Relaxed structures from a DFT study of interstitial Cu at the Frank partial of vacancy type in Si (Fd-3m)

They can include metastable forms and reference structures, such as a clean host or a free molecule. Learned potentials proposed many of the starting structures, and made any amorphous part.

The defect in the dipole's cell (CuSi616, net moment 1 μB), relaxed in r2SCAN:
617
Lattice="21.269 -20.057 -2.2998 19.0102 20.057 1.6686 0 0 15.3992" pbc="T T T"
Si 31.863 -7.058 -0.56
Si 34.041 -6.055 -0.591
Si 34.055 -3.662 -0.618
Si 29.585 -3.241 -0.618
Si 36.287 -2.792 -0.626
Si 22.996 -13.386 -0.361
Si 23.024 -11.035 -0.365
Si 29.716 -10.598 -0.449
Si 25.252 -10.167 -0.395
Si 25.28 -7.812 -0.396
Si 20.737 -7.294 -0.356
Si 27.471 -6.821 -0.437
Si 20.731 -4.985 -0.352
Si 27.488 -4.452 -0.421
Si 22.933 -4.207 -0.362
Si 18.596 -1.134 -0.366
Si 18.442 -17.278 -0.337
Si 20.714 -16.524 -0.346
Si 20.74 -14.174 -0.34
Si 16.184 -13.319 -0.299
Si 16.197 -10.955 -0.291
Si 18.48 -10.339 -0.327
Si 18.497 -8.019 -0.335
Si 14.018 -6.876 -0.289
Si 14.035 -4.543 -0.326
Si 16.341 -4.168 -0.342
Si 22.762 -1.924 -0.293
Si 11.759 -9.705 -0.189
Si 11.728 -7.32 -0.158
Si 24.875 -1.104 -0.217
Si 7.359 -6.045 -0.077
Si 24.88 1.165 -0.135
Si 7.393 -3.63 -0.039
Si 9.663 -2.882 -0.044
Si 2.823 -0.38 0.043
Si 27.182 1.393 0.028
Si 7.314 0.442 0.132
Si 9.55 -0.346 0.244
Si 30.774 0.309 1.082
Si 33.005 -0.439 1.182
Si 30.741 -3.906 1.327
Si 32.921 -2.877 1.303
Si 13.18 -1.364 1.278
Si 39.709 -0.379 1.304
Si 37.464 0.394 1.28
Si 30.724 -6.333 1.37
Si 15.458 -1.136 1.434
Si 30.621 2.949 1.38
Si 32.896 3.662 1.355
Si 32.918 6.08 1.409
Si 26.37 -13.256 1.537
Si 26.396 -10.881 1.525
Si 28.578 -9.884 1.484
Si 28.613 -7.496 1.478
Si 24.121 -7.139 1.537
Si 26.309 -3.865 1.53
Si 15.435 1.129 1.53
Si 28.544 7.403 1.519
Si 28.515 9.775 1.542
Si 21.864 -17.286 1.577
Si 24.122 -16.488 1.57
Si 17.317 -14.123 1.616
Si 24.142 -14.125 1.561
Si 19.594 -13.423 1.59
Si 19.621 -11.083 1.592
Si 21.875 -10.316 1.565
Si 15.106 -10.093 1.643
Si 21.895 -7.983 1.564
Si 15.105 -7.748 1.629
Si 17.395 -7.241 1.593
Si 17.418 -4.943 1.583
Si 24.119 -4.811 1.554
Si 19.636 -4.224 1.576
Si 12.965 -3.651 1.597
Si 19.61 -1.918 1.567
Si 21.753 -1.146 1.629
Si 17.543 1.95 1.604
Si 26.264 6.919 1.62
Si 24.083 10.984 1.619
Si 24.096 13.346 1.627
Si 12.832 -10.643 1.716
Si 26.071 -1.576 1.713
Si 21.72 1.154 1.672
Si 17.361 4.229 1.679
Si 23.946 4.195 1.663
Si 12.777 4.421 1.739
Si 26.247 4.585 1.659
Si 19.56 5.007 1.67
Si 19.55 7.314 1.676
Si 14.994 7.806 1.713
Si 21.788 8.042 1.657
Si 15.026 10.166 1.713
Si 21.802 10.361 1.651
Si 17.254 11.042 1.685
Si 17.284 13.394 1.681
Si 19.539 14.187 1.662
Si 19.567 16.537 1.668
Si 21.84 17.293 1.662
Si 8.41 -6.981 1.837
Si 10.657 -6.362 1.792
Si 10.662 -3.946 1.84
Si 23.867 1.921 1.771
Si 12.804 6.798 1.752
Si 10.567 10.595 1.765
Si 3.979 -3.549 1.912
Si 6.249 -2.797 1.903
Si 3.997 2.803 1.944
Si 10.695 3.147 1.933
Si 6.232 3.662 1.935
Si 6.241 6.056 1.909
Si 8.42 7.055 1.876
Si 6.198 -0.385 2.032
Si 27.682 0.128 2.019
Si 3.961 0.41 1.981
Si 10.568 0.682 2.226
Si 29.711 -0.675 2.94
Si 12.608 -0.116 3.146
Si 34.093 0.404 3.143
Si 34.053 -3.656 3.235
Si 29.584 -3.149 3.234
Si 36.286 -2.791 3.225
Si 36.327 -0.396 3.193
Si 31.865 -7.06 3.294
Si 34.041 -6.052 3.259
Si 34.028 2.818 3.27
Si 36.299 3.569 3.261
Si 29.613 3.994 3.348
Si 29.716 -10.598 3.402
Si 27.477 -6.8 3.414
Si 27.507 -4.424 3.429
Si 16.455 -1.899 3.379
Si 14.227 1.584 3.45
Si 29.616 6.414 3.401
Si 31.864 7.025 3.352
Si 18.438 -17.277 3.511
Si 20.712 -16.523 3.503
Si 20.74 -14.173 3.51
Si 22.996 -13.383 3.489
Si 16.181 -13.322 3.55
Si 23.026 -11.032 3.485
Si 18.478 -10.342 3.522
Si 25.255 -10.16 3.455
Si 18.494 -8.023 3.515
Si 25.286 -7.802 3.455
Si 20.733 -7.298 3.493
Si 20.726 -4.992 3.498
Si 14.035 -4.545 3.523
Si 16.341 -4.169 3.507
Si 22.926 -4.216 3.489
Si 18.597 -1.135 3.482
Si 18.555 1.165 3.529
Si 25.173 10.125 3.538
Si 27.442 10.694 3.479
Si 16.196 -10.959 3.559
Si 14.016 -6.879 3.56
Si 22.753 -1.936 3.558
Si 24.861 -1.115 3.631
Si 20.699 1.937 3.589
Si 27.315 3.679 3.578
Si 13.977 3.869 3.639
Si 20.654 4.243 3.591
Si 16.166 4.82 3.614
Si 22.869 4.966 3.589
Si 16.162 7.147 3.63
Si 22.889 7.264 3.579
Si 25.176 7.78 3.55
Si 18.388 7.996 3.606
Si 18.405 10.328 3.606
Si 13.885 10.883 3.644
Si 20.658 11.1 3.581
Si 13.913 13.26 3.633
Si 20.685 13.439 3.583
Si 16.139 14.135 3.609
Si 22.961 14.144 3.561
Si 16.161 16.499 3.601
Si 18.418 17.3 3.595
Si 11.758 -9.712 3.659
Si 11.727 -7.324 3.69
Si 24.84 1.152 3.726
Si 11.669 7.492 3.69
Si 11.705 9.881 3.684
Si 7.358 -6.041 3.775
Si 7.392 -3.627 3.813
Si 9.663 -2.881 3.806
Si 9.562 6.324 3.8
Si 2.823 -0.379 3.894
Si 0.577 0.394 3.869
Si 27.117 1.385 3.884
Si 7.368 2.878 3.864
Si 9.55 3.894 3.851
Si 7.315 0.443 3.982
Si 9.55 -0.345 4.094
Si 30.736 0.365 4.917
Si 32.969 -0.428 5.036
Si 13.181 -1.365 5.128
Si 37.461 0.395 5.13
Si 30.722 -6.322 5.216
Si 30.735 -3.891 5.163
Si 32.914 -2.867 5.153
Si 39.708 -0.379 5.154
Si 30.617 2.906 5.22
Si 32.885 3.654 5.213
Si 28.578 -9.88 5.333
Si 28.615 -7.491 5.326
Si 15.459 -1.137 5.283
Si 32.917 6.074 5.258
Si 28.552 7.366 5.35
Si 21.862 -17.286 5.426
Si 24.121 -16.487 5.419
Si 24.142 -14.124 5.411
Si 19.593 -13.423 5.44
Si 26.37 -13.255 5.387
Si 19.62 -11.084 5.442
Si 26.397 -10.879 5.374
Si 21.875 -10.316 5.415
Si 21.894 -7.983 5.413
Si 17.393 -7.243 5.443
Si 24.121 -7.138 5.387
Si 17.415 -4.945 5.433
Si 24.121 -4.81 5.403
Si 19.633 -4.227 5.426
Si 26.31 -3.861 5.377
Si 12.965 -3.652 5.447
Si 19.606 -1.921 5.417
Si 15.439 1.128 5.377
Si 28.519 9.751 5.381
Si 17.315 -14.125 5.466
Si 15.105 -10.096 5.492
Si 15.103 -7.751 5.479
Si 21.748 -1.149 5.478
Si 21.7 1.151 5.528
Si 17.547 1.949 5.451
Si 17.361 4.227 5.528
Si 23.947 4.188 5.512
Si 26.25 4.572 5.502
Si 19.56 5.006 5.52
Si 26.266 6.907 5.467
Si 19.55 7.313 5.526
Si 21.788 8.041 5.507
Si 21.802 10.36 5.501
Si 17.254 11.042 5.535
Si 24.082 10.984 5.47
Si 24.096 13.346 5.478
Si 17.284 13.394 5.531
Si 19.538 14.187 5.512
Si 19.567 16.538 5.518
Si 21.84 17.294 5.512
Si 12.832 -10.647 5.565
Si 10.657 -6.366 5.64
Si 26.067 -1.573 5.561
Si 23.84 1.917 5.629
Si 12.777 4.421 5.588
Si 12.804 6.798 5.602
Si 14.994 7.806 5.563
Si 15.026 10.165 5.564
Si 10.569 10.594 5.617
Si 8.412 -6.99 5.682
Si 10.661 -3.947 5.688
Si 8.421 7.055 5.727
Si 3.979 -3.549 5.762
Si 6.248 -2.795 5.753
Si 3.961 0.41 5.831
Si 3.996 2.803 5.795
Si 10.695 3.147 5.783
Si 6.232 3.662 5.786
Si 6.242 6.056 5.76
Si 6.198 -0.384 5.882
Si 27.684 0.13 5.864
Si 10.57 0.682 6.075
Si 29.72 -0.673 6.785
Si 36.32 -0.395 7.041
Si 12.61 -0.115 6.995
Si 34.083 0.402 6.989
Si 31.864 -7.057 7.138
Si 34.04 -6.049 7.108
Si 34.05 -3.653 7.081
Si 29.591 -3.143 7.079
Si 36.284 -2.79 7.074
Si 34.027 2.816 7.122
Si 36.298 3.567 7.112
Si 16.453 -1.901 7.229
Si 29.623 3.973 7.192
Si 29.62 6.396 7.246
Si 31.864 7.02 7.202
Si 22.996 -13.383 7.339
Si 23.026 -11.031 7.335
Si 29.716 -10.597 7.25
Si 25.256 -10.159 7.304
Si 25.288 -7.8 7.304
Si 20.732 -7.299 7.343
Si 27.479 -6.795 7.262
Si 20.725 -4.993 7.348
Si 27.51 -4.417 7.276
Si 22.925 -4.217 7.337
Si 18.595 -1.136 7.333
Si 14.23 1.584 7.298
Si 27.445 10.68 7.321
Si 18.438 -17.278 7.362
Si 20.712 -16.523 7.354
Si 20.74 -14.173 7.36
Si 16.18 -13.325 7.4
Si 16.194 -10.962 7.409
Si 18.477 -10.343 7.372
Si 18.493 -8.024 7.365
Si 14.016 -6.88 7.409
Si 14.034 -4.546 7.373
Si 16.339 -4.17 7.357
Si 22.75 -1.937 7.407
Si 18.546 1.164 7.383
Si 20.687 1.936 7.445
Si 27.32 3.675 7.425
Si 20.654 4.242 7.441
Si 22.87 4.962 7.437
Si 22.89 7.261 7.429
Si 25.178 7.774 7.397
Si 25.174 10.12 7.386
Si 20.658 11.1 7.431
Si 20.685 13.439 7.433
Si 22.961 14.145 7.41
Si 18.417 17.301 7.445
Si 11.758 -9.714 7.508
Si 11.727 -7.326 7.539
Si 24.857 -1.116 7.48
Si 13.978 3.868 7.488
Si 16.166 4.819 7.464
Si 16.162 7.146 7.48
Si 11.669 7.49 7.54
Si 18.388 7.995 7.455
Si 11.706 9.879 7.534
Si 18.405 10.328 7.455
Si 13.885 10.884 7.494
Si 13.912 13.261 7.482
Si 16.139 14.136 7.459
Si 16.16 16.499 7.451
Si 7.359 -6.045 7.62
Si 24.834 1.15 7.573
Si 7.393 -3.629 7.66
Si 9.663 -2.882 7.655
Si 2.823 -0.379 7.743
Si 0.576 0.394 7.718
Si 27.11 1.384 7.727
Si 7.368 2.878 7.714
Si 9.55 3.893 7.701
Si 9.562 6.323 7.65
Si 7.315 0.442 7.832
Si 9.55 -0.346 7.943
Si 30.733 0.358 8.767
Si 32.967 -0.431 8.887
Si 30.738 -3.896 9.008
Si 32.915 -2.87 9.003
Si 13.181 -1.365 8.977
Si 39.707 -0.379 9.003
Si 37.459 0.394 8.978
Si 30.723 -6.326 9.063
Si 15.459 -1.137 9.134
Si 30.615 2.893 9.075
Si 32.882 3.649 9.066
Si 32.915 6.07 9.11
Si 26.37 -13.255 9.236
Si 26.397 -10.879 9.223
Si 28.578 -9.881 9.181
Si 28.615 -7.492 9.173
Si 24.121 -7.138 9.236
Si 26.309 -3.863 9.224
Si 15.436 1.128 9.231
Si 28.553 7.356 9.196
Si 28.52 9.744 9.226
Si 21.863 -17.286 9.275
Si 24.122 -16.487 9.269
Si 17.314 -14.125 9.317
Si 24.142 -14.125 9.261
Si 19.593 -13.423 9.29
Si 19.62 -11.084 9.292
Si 21.875 -10.316 9.264
Si 15.104 -10.096 9.342
Si 21.894 -7.984 9.263
Si 15.103 -7.751 9.328
Si 17.393 -7.243 9.293
Si 17.415 -4.945 9.282
Si 24.12 -4.811 9.251
Si 19.633 -4.227 9.276
Si 12.966 -3.652 9.296
Si 19.606 -1.921 9.268
Si 21.748 -1.15 9.329
Si 17.544 1.95 9.306
Si 26.251 4.568 9.348
Si 26.266 6.903 9.316
Si 24.083 10.983 9.317
Si 24.096 13.345 9.326
Si 12.831 -10.647 9.416
Si 26.064 -1.576 9.409
Si 21.699 1.151 9.379
Si 17.361 4.228 9.379
Si 23.948 4.186 9.362
Si 12.777 4.419 9.438
Si 19.56 5.006 9.369
Si 19.55 7.313 9.376
Si 14.994 7.805 9.412
Si 21.788 8.041 9.356
Si 15.026 10.165 9.412
Si 21.802 10.36 9.35
Si 17.254 11.042 9.384
Si 17.284 13.394 9.38
Si 19.538 14.187 9.362
Si 19.567 16.538 9.367
Si 21.839 17.294 9.361
Si 8.412 -6.988 9.527
Si 10.657 -6.366 9.489
Si 10.662 -3.947 9.538
Si 23.841 1.915 9.479
Si 12.805 6.796 9.451
Si 10.568 10.596 9.464
Si 3.979 -3.55 9.611
Si 6.249 -2.798 9.602
Si 3.996 2.803 9.643
Si 10.695 3.146 9.632
Si 6.232 3.663 9.635
Si 6.242 6.056 9.609
Si 8.421 7.056 9.576
Si 6.198 -0.385 9.731
Si 27.678 0.128 9.703
Si 3.961 0.41 9.68
Si 10.569 0.681 9.925
Si 29.701 -0.695 10.62
Si 12.608 -0.117 10.845
Si 34.088 0.399 10.835
Si 34.053 -3.658 10.929
Si 29.584 -3.16 10.923
Si 36.286 -2.792 10.924
Si 36.323 -0.398 10.89
Si 31.866 -7.062 10.983
Si 34.041 -6.053 10.956
Si 34.027 2.812 10.971
Si 36.298 3.567 10.963
Si 29.609 3.974 11.036
Si 29.716 -10.599 11.099
Si 27.476 -6.803 11.11
Si 27.506 -4.429 11.123
Si 16.454 -1.899 11.08
Si 29.616 6.399 11.101
Si 31.862 7.019 11.051
Si 18.441 -17.279 11.21
Si 20.714 -16.523 11.203
Si 20.74 -14.173 11.21
Si 22.996 -13.384 11.189
Si 23.025 -11.032 11.184
Si 18.478 -10.342 11.222
Si 25.254 -10.161 11.154
Si 18.494 -8.023 11.214
Si 25.286 -7.803 11.153
Si 20.733 -7.299 11.192
Si 20.726 -4.992 11.197
Si 14.035 -4.544 11.223
Si 16.341 -4.168 11.207
Si 22.926 -4.217 11.186
Si 18.596 -1.135 11.184
Si 18.55 1.165 11.235
Si 14.226 1.584 11.15
Si 25.177 7.777 11.244
Si 25.174 10.122 11.234
Si 27.444 10.683 11.164
Si 16.181 -13.321 11.251
Si 16.195 -10.958 11.259
Si 14.018 -6.878 11.259
Si 22.75 -1.938 11.259
Si 24.859 -1.119 11.33
Si 20.693 1.938 11.298
Si 27.311 3.671 11.278
Si 13.977 3.869 11.339
Si 20.654 4.243 11.291
Si 16.166 4.82 11.314
Si 22.871 4.964 11.285
Si 16.162 7.147 11.33
Si 22.89 7.263 11.278
Si 18.388 7.995 11.305
Si 18.406 10.328 11.305
Si 13.885 10.884 11.342
Si 20.658 11.1 11.28
Si 13.912 13.261 11.329
Si 20.685 13.439 11.282
Si 16.139 14.135 11.307
Si 22.961 14.144 11.259
Si 16.16 16.499 11.299
Si 18.417 17.301 11.294
Si 11.759 -9.709 11.357
Si 11.728 -7.322 11.389
Si 24.837 1.148 11.423
Si 11.669 7.49 11.388
Si 11.707 9.879 11.381
Si 7.359 -6.047 11.47
Si 7.393 -3.63 11.51
Si 9.663 -2.883 11.505
Si 9.562 6.323 11.499
Si 2.823 -0.38 11.592
Si 0.576 0.394 11.567
Si 27.116 1.376 11.573
Si 7.368 2.877 11.563
Si 9.55 3.893 11.55
Si 7.315 0.442 11.681
Si 9.55 -0.346 11.793
Si 30.751 0.318 12.586
Si 32.989 -0.443 12.738
Si 30.743 -3.91 12.847
Si 13.18 -1.365 12.828
Si 37.463 0.394 12.826
Si 30.725 -6.337 12.909
Si 32.922 -2.879 12.853
Si 39.709 -0.38 12.852
Si 30.628 2.95 12.927
Si 32.901 3.66 12.922
Si 28.578 -9.884 13.03
Si 28.613 -7.497 13.022
Si 15.458 -1.137 12.984
Si 32.914 6.078 12.962
Si 28.546 7.384 13.037
Si 21.864 -17.287 13.125
Si 24.122 -16.488 13.118
Si 24.142 -14.126 13.11
Si 19.594 -13.423 13.14
Si 26.37 -13.256 13.086
Si 19.62 -11.084 13.141
Si 26.396 -10.881 13.073
Si 21.875 -10.317 13.114
Si 21.893 -7.984 13.113
Si 17.397 -7.238 13.143
Si 24.12 -7.141 13.086
Si 17.419 -4.941 13.132
Si 24.118 -4.814 13.102
Si 19.637 -4.224 13.126
Si 26.309 -3.872 13.073
Si 12.966 -3.652 13.146
Si 19.609 -1.918 13.118
Si 15.435 1.128 13.08
Si 28.519 9.761 13.073
Si 17.316 -14.123 13.166
Si 15.11 -10.086 13.192
Si 15.107 -7.743 13.179
Si 21.751 -1.145 13.179
Si 21.709 1.155 13.232
Si 17.543 1.95 13.155
Si 17.361 4.228 13.229
Si 23.948 4.193 13.211
Si 26.25 4.58 13.196
Si 19.56 5.007 13.219
Si 26.264 6.913 13.166
Si 19.55 7.313 13.226
Si 21.788 8.041 13.206
Si 21.802 10.36 13.2
Si 17.254 11.042 13.234
Si 24.083 10.983 13.167
Si 24.096 13.345 13.176
Si 17.283 13.394 13.23
Si 19.538 14.187 13.211
Si 19.567 16.538 13.217
Si 21.84 17.293 13.211
Si 12.836 -10.631 13.267
Si 10.658 -6.365 13.34
Si 26.061 -1.587 13.26
Si 23.854 1.921 13.33
Si 12.776 4.421 13.288
Si 12.804 6.798 13.302
Si 14.994 7.806 13.262
Si 15.026 10.166 13.262
Si 10.569 10.592 13.312
Si 8.412 -6.988 13.381
Si 10.662 -3.947 13.388
Si 8.421 7.055 13.425
Si 3.979 -3.55 13.461
Si 6.249 -2.798 13.452
Si 27.702 0.11 13.545
Si 3.961 0.409 13.529
Si 3.997 2.802 13.493
Si 10.695 3.146 13.482
Si 6.232 3.662 13.484
Si 6.242 6.056 13.458
Si 6.198 -0.386 13.581
Si 10.568 0.682 13.774
Si 29.73 -0.805 14.414
Si 36.331 -0.398 14.74
Si 12.607 -0.116 14.695
Si 34.099 0.403 14.681
Cu 29.797 1.609 14.727
Si 34.038 2.814 14.822
Si 36.306 3.568 14.812
Si 16.454 -1.899 14.93
Si 29.621 4.101 14.908
Si 31.873 7.041 14.903
Si 14.226 1.585 15
Si 29.61 6.505 14.966
Si 27.445 10.684 15.021
Si 18.549 1.165 15.083
Si 20.692 1.938 15.145
Si 27.323 3.72 15.132
Si 20.654 4.244 15.141
Si 22.871 4.966 15.136
Si 22.889 7.264 15.128
Si 25.176 7.779 15.097
Si 25.173 10.124 15.086
Si 20.659 11.1 15.13
Si 20.685 13.439 15.132
Si 22.961 14.144 15.109
Si 16.161 16.498 15.149
Si 18.418 17.3 15.144
Si 13.976 3.869 15.188
Si 16.165 4.821 15.163
Si 16.161 7.147 15.18
Si 11.668 7.492 15.239
Si 18.387 7.996 15.155
Si 11.705 9.881 15.233
Si 18.405 10.328 15.155
Si 13.885 10.884 15.193
Si 13.912 13.26 15.18
Si 16.139 14.135 15.158
Si 9.562 6.324 15.349
Si 0.576 0.393 15.417
Si 7.368 2.877 15.413
Si 9.55 3.893 15.4
